Simulation summary

- IrHf2Si2 [P4/mbm, tetragonal]: DFT (PBEsol) bulk modulus K 199 GPa